Computed values

Within HSE06, the (001) surface of CaNiIn2 in Cmcm (3.8 Å film) (remark: doubtful: it includes the strain energy of another functional's geometry) is found to have a surface energy of 1.14 J/m².